We ran r2SCAN+D3(BJ) on Ba2LaTaO6 (#12) and found that its theoretical smallest direct gap is 4.245 eV.
We ran PBEsol on RbNaPtC2 (#156) and found that its shear modulus (Hill average) is 16.94 GPa, its Young's modulus (Hill average) is 45.12 GPa, its elastic constant C11 is 37.99 GPa, its elastic constant C12 is 20.53 GPa and its elastic constant C13 is 13.19 GPa.